DFT results

Calculations on a pair of neutral Zn and Pd atoms in vacuum (energies in the center-of-mass system, collision at zero impact parameter, lowest state found) with scalar-relativistic PBE0 (remark: not checked against measurements) yield a classical turning point at 1000 eV of 0.615 Å and a classical turning point at 3000 eV of 0.445 Å.